Calculated properties

Nb(OEt)5 adsorbed on bare Cu(111), coverage 0.67 per nm², intact by vdW-DF2 -> d_min(O_ads-Cu_surf) 2.26 Å